Calculated properties

a single B atom inserted into amorphous Ti35Si22N43 (in one cell, at the highest saddle of the easiest endless path, with nearby atoms N 1.90, Si 1.96, Ti 2.03, Si 2.09, Ti 2.16, Ti 2.24 Å away, without zero-point energy) was studied in PBEsol on rescaled r2SCAN geometries (remark: not checked against measurements; for H in metallic glasses such barriers are mostly above the measured ones; a learned potential made the glass), where its activation energy of permeation (per atom, from α-rhombohedral B) equals 2.13 eV.